First-principles data

At the r²SCAN level, Be on B's site next to O on N's site in BN [F-43m] (charge 0) shows an average Bader charge of 3 B atoms 2.0 Å from the defect center of 2.23 e, an average Bader charge of 3 N atoms 2.1 Å from the defect center of -2.25 e, an average Bader charge of 2 N atoms 2.7 Å from the defect center of -2.19 e, an average Bader charge of 3 N atoms 3.2 Å from the defect center of -2.20 e and an average Bader charge of 3 B atoms 3.2 Å from the defect center of 2.20 e.